Q: What does DFT-r2SCAN give for IrTi4Zr (C2/m, no. 12) (+2.25% biaxial strain in the (001) plane, other dimensions held)?
A: The near-Fermi-level density of states (DOS, window half-width ≈ 0.2 eV) is 0.950 states/eV per atom, the strain energy per atom is 15.15 meV atom⁻¹ and the mean in-plane normal stress in the tension-positive convention is 6.615 GPa.

Task: estimate the optPBE-vdW result for Ni2Pd5 (C2/m).
Answer: near-Fermi-level density of states (DOS, window half-width ≈ 0.2 eV) 1.666 states/eV per atom, spin polarization ratio near the Fermi energy -63.20 % and largest atomic spin magnetic moment 0.876 μ_B

Q: What does vdW-DF-cx give for ZrTe2 (R-3m)?
A: The near-Fermi-level density of states (DOS, window half-width ≈ 0.2 eV) is 0.300 states/eV per atom.

Task: estimate the OFR2 result for ordered Mg0.5Zn0.5HfPt2 (R-3m, no. 166) (-1.2% uniaxial strain along [0001]).
Answer: near-Fermi-level density of states (DOS, window half-width ≈ 0.2 eV) 0.478 states/eV per atom

Q: What does WC give for In4AuPdSr2 (Amm2, no. 38)?
A: The near-Fermi-level density of states (DOS, window half-width ≈ 0.2 eV) is 0.419 states/eV per atom.

Q: What does DFT-HSE06 give for ordered Ge0.75Sn0.25 (Fm-3m, no. 225)?
A: The near-Fermi-level density of states (DOS, window half-width ≈ 0.2 eV) is 0.621 states/eV per atom.

Task: estimate the optB88-vdW result for Sn3Ti3Ta2Zr (Amm2, no. 38).
Answer: near-Fermi-level density of states (DOS, window half-width ≈ 0.2 eV) 0.708 states/eV per atom

Task: estimate the DFT-PBEsol result for Cr2La2CSi2 (I4/mmm, no. 139).
Answer: near-Fermi-level density of states (DOS, window half-width ≈ 0.2 eV) 0.892 states/eV per atom

Task: estimate the DFT-r2SCAN result for SnSbSe2 (P21/m, no. 11) (-1% biaxial strain in the (001) plane).
Answer: near-Fermi-level density of states (DOS, window half-width ≈ 0.2 eV) 0.180 states/eV per atom, strain energy per atom 1.087 meV atom⁻¹ and mean in-plane normal stress in the tension-positive convention -0.593 GPa

Q: What does r2SCAN+D3(BJ) give for ordered Zr0.5Ti0.5Se2 (P2/m, no. 10) (-1% biaxial strain in the (001) plane)?
A: The near-Fermi-level density of states (DOS, window half-width ≈ 0.2 eV) is 0.098 states/eV per atom, the strain energy per atom is 1.346 meV atom⁻¹ and the mean in-plane normal stress in the tension-positive convention is -0.885 GPa.

Q: What does r2SCAN+rVV10 give for CO (F-43m)?
A: The near-Fermi-level density of states (DOS, window half-width ≈ 0.2 eV) is 0.254 states/eV per atom, the Fermi-surface average of vF is 4.343 10⁵ m/s and the ΔE (vs. P213 phase) is 2710 meV atom⁻¹.

Task: estimate the DFT-PBEsol result for PtIrSr2Si2 (P-4m2, no. 115) (+3.6% shear strain between [100] and [001]).
Answer: near-Fermi-level density of states (DOS, window half-width ≈ 0.2 eV) 0.326 states/eV per atom, strain energy per atom 2.910 meV atom⁻¹ and shearing stress 1.112 GPa

Q: What does DFT-HSE06 give for niobium monosulfide (P4/nmm, no. 129)?
A: The near-Fermi-level density of states (DOS, window half-width ≈ 0.2 eV) is 0.431 states/eV per atom.

Task: estimate the DFT-HSE06 result for Sc3GeN (Pm-3m, no. 221) (at 12 GPa).
Answer: near-Fermi-level density of states (DOS, window half-width ≈ 0.2 eV) 0.414 states/eV per atom

Task: estimate the PBEsol+SOC result for Pd2LiSb (Fm-3m, no. 225) (on the lattice of YPd2Sb).
Answer: near-Fermi-level density of states (DOS, window half-width ≈ 0.2 eV) 0.539 states/eV per atom and Fermi-surface average of vF 5.966 10⁵ m/s

Task: estimate the WC result for PdCo2Ti3Si3 (Amm2, no. 38).
Answer: near-Fermi-level density of states (DOS, window half-width ≈ 0.2 eV) 0.826 states/eV per atom

Q: What does BEEF-vdW give for Ca2Au2Cu3 (C2/m) (+1.2% uniaxial strain along [001])?
A: The near-Fermi-level density of states (DOS, window half-width ≈ 0.2 eV) is 0.315 states/eV per atom.

Task: estimate the rev-vdW-DF2+SOC result for europium oxybromide (P4/nmm, no. 129) (+2.4% uniaxial strain along [001]).
Answer: near-Fermi-level density of states (DOS, window half-width ≈ 0.2 eV) 1.755 states/eV per atom, largest atomic spin magnetic moment 6.033 μ_B and maximum absolute m_orb over all atomic sites 1.114 μ_B

Q: What does DFT-r2SCAN give for In4Cd3 (R-3m) (remark: doubtful)?
A: The near-Fermi-level density of states (DOS, window half-width ≈ 0.2 eV) is 0.429 states/eV per atom.

Q: What does DFT-PBEsol give for W3VN5 (Cm, no. 8) (on the lattice of Nb3VN5)?
A: The near-Fermi-level density of states (DOS, window half-width ≈ 0.2 eV) is 0.552 states/eV per atom, the spin polarization ratio near the Fermi energy is 12.48 % and the largest atomic spin magnetic moment is 0.746 μ_B.

Task: estimate the DFT-r2SCAN result for CoPt2Si (Fmmm, no. 69).
Answer: near-Fermi-level density of states (DOS, window half-width ≈ 0.2 eV) 0.433 states/eV per atom, spin polarization ratio near the Fermi energy -32.11 % and largest atomic spin magnetic moment 1.610 μ_B

Task: estimate the DFT-PBEsol result for Ba2Pt4GeSb3 (P-4m2) (+0.8% biaxial strain in the (110) plane) (remark: doubtful).
Answer: near-Fermi-level density of states (DOS, window half-width ≈ 0.2 eV) 0.566 states/eV per atom

Task: estimate the DFT-HSE06 result for CrTl (Fd-3m).
Answer: near-Fermi-level density of states (DOS, window half-width ≈ 0.2 eV) 0.369 states/eV per atom and largest atomic spin magnetic moment 4.417 μ_B

Q: What does DFT-PBEsol give for Al2TiLaO6 (P4/mmm, no. 123)?
A: The near-Fermi-level density of states (DOS, window half-width ≈ 0.2 eV) is 0.247 states/eV per atom, the spin polarization ratio near the Fermi energy is 99.80 % and the largest atomic spin magnetic moment is 0.974 μ_B.

Task: estimate the DFT-PBEsol result for NiRu2Mo (P4/mmm, no. 123) (on the lattice of NbRu2Ni).
Answer: near-Fermi-level density of states (DOS, window half-width ≈ 0.2 eV) 0.738 states/eV per atom, Fermi-surface average of vF 4.178 10⁵ m/s and largest atomic spin magnetic moment 0.000 μ_B

Q: What does DFT-PBEsol give for Li4Ag5 (I4/mmm, no. 139) (on the lattice of Ag5Cu4)?
A: The near-Fermi-level density of states (DOS, window half-width ≈ 0.2 eV) is 0.311 states/eV per atom.

Task: estimate the LDA (VWN) result for Heusler Co2MnGa (Fm-3m) (-2.4% uniaxial strain along [110]).
Answer: near-Fermi-level density of states (DOS, window half-width ≈ 0.2 eV) 0.559 states/eV per atom, Fermi-surface average of vF 1.825 10⁵ m/s, spin polarization ratio near the Fermi energy 79.29 % and largest atomic spin magnetic moment 2.549 μ_B
Measurements on unstrained Co2MnGa (L21, Fm-3m) find an ordered moment of 3 μB (for Mn).

Q: What does DFT-r2SCAN give for Zn3IrTi4 (Pmmm, no. 47) (remark: doubtful: it relaxed to a cell whose proportions differ from the given one's by over 8%)?
A: The near-Fermi-level density of states (DOS, window half-width ≈ 0.2 eV) is 0.668 states/eV per atom, the G_VRH is 44.59 GPa, the E_Hill is 121.5 GPa, the Poisson's ratio (Voigt–Reuss–Hill average) is 0.362, the longitudinal wave velocity of the polycrystalline aggregate is 5.082 km/s and the aggregate shear-wave velocity VS is 2.364 km/s.

Q: What does AM05 give for Nb3Si2 (P4/mbm) (at 15 GPa) (remark: doubtful: the average over energy may be far from the value at the Fermi level itself, and can even change the other way)?
A: The near-Fermi-level density of states (DOS, window half-width ≈ 0.2 eV) is 0.682 states/eV per atom.

Q: What does OFR2 give for SnSeTe (C2/m, no. 12) (+1% biaxial strain in the (100) plane) (remark: doubtful: the average over energy may be far from the value at the Fermi level itself, and can even change the other way)?
A: The near-Fermi-level density of states (DOS, window half-width ≈ 0.2 eV) is 0.428 states/eV per atom.

Task: estimate the DFT-r2SCAN result for SnInRhCa (Cmc21, no. 36) (at 2 GPa).
Answer: near-Fermi-level density of states (DOS, window half-width ≈ 0.2 eV) 0.434 states/eV per atom, G_VRH 37.83 GPa, E_Hill 98.92 GPa, Poisson's ratio (Voigt–Reuss–Hill average) 0.307, longitudinal wave velocity of the polycrystalline aggregate 4.341 km/s and aggregate shear-wave velocity VS 2.288 km/s

Task: estimate the DFT (LDA) result for BiIn2Au6 (C2/m, no. 12).
Answer: near-Fermi-level density of states (DOS, window half-width ≈ 0.2 eV) 0.352 states/eV per atom